DFT results

## CsPrS2 (space group P63/mmc, #194)
r2SCAN+rVV10 shifted to the HSE06 gap results
RI at 589 nm (polarization ⊥ c): 2.32
refractive index n_c at 589 nm: 2.22

## NiP2O7 (space group C2, #5)
r2SCAN+U shifted to the HSE06 gap results
589 nm index of refraction with vibration direction nearly normal to (001): 2.01
refractive index n along [010] at λ = 589 nm: 2.76
refractive index at 589 nm in a direction 3° from the a axis: 2.28

## Ag3AsSe4 (space group Pmn21, #31)
r2SCAN+rVV10 shifted to the HSE06 gap results
refractive index at 589 nm for light polarized along a: 3.14
refractive index n along [010] at λ = 589 nm: 3.87
refractive index n_c at 589 nm: 3.94

## ZnFeNpO6 (space group P-31c, #163)
r2SCAN+U shifted to the HSE06 gap results
RI at 589 nm (polarization ⊥ c): 2.71
refractive index n_c at 589 nm: 2.56

## lanthanum pyrosilicate (space group C2/m, #12)
r2SCAN shifted to the HSE06 gap results
refractive index at 6° from [001] at a wavelength of 589 nm: 1.72
refractive index n along [010] at λ = 589 nm: 1.78
refractive index at 589 nm nearly normal to the bc plane: 1.78
expt.: La2Si2O7 (phase not stated): refractive index 1.752 (at 589 nm, least principal value)

## CoInGaO4 (space group Imma, #74)
r2SCAN+U shifted to the HSE06 gap results
refractive index at 589 nm for light polarized along a: 2.02
refractive index n along [010] at λ = 589 nm: 2.05
refractive index n_c at 589 nm: 2.02

## KAgHgSe2 (space group C2/m, #12)
r2SCAN+rVV10 shifted to the HSE06 gap results
refractive index at 26° from [001] at a wavelength of 589 nm: 2.43
refractive index at 589 nm in a direction 36° from the a axis: 2.96
refractive index n along [010] at λ = 589 nm: 3.15

## CsRbC2 (space group Pnma, #62)
r2SCAN shifted to the HSE06 gap results
refractive index at 589 nm for light polarized along a: 1.68
refractive index n along [010] at λ = 589 nm: 1.84
refractive index n_c at 589 nm: 1.69

## AcIBr2 (space group Cmcm, #63)
r2SCAN+rVV10 shifted to the HSE06 gap results
refractive index at 589 nm for light polarized along a: 2.19
refractive index n along [010] at λ = 589 nm: 2.18
refractive index n_c at 589 nm: 2.13

## Rb3PuF7 (space group Cm, #8)
r2SCAN shifted to the HSE06 gap results
refractive index at 589 nm nearly normal to the bc plane: 1.44
refractive index at 4° from [001] at a wavelength of 589 nm: 1.45
refractive index n along [010] at λ = 589 nm: 1.45

## Cs2NaAsS4 (space group C2/m, #12)
r2SCAN+rVV10 shifted to the HSE06 gap results
refractive index at 54° from [001] at a wavelength of 589 nm: 2.01
refractive index at 589 nm in a direction 33° from the a axis: 2.04
refractive index n along [010] at λ = 589 nm: 2.06

## BiCd2O2(AsO4) (space group Cmc21)
r2SCAN shifted to the HSE06 gap results
refractive index at 589 nm for light polarized along a: 2.05
refractive index n along [010] at λ = 589 nm: 2.02
refractive index n_c at 589 nm: 2.10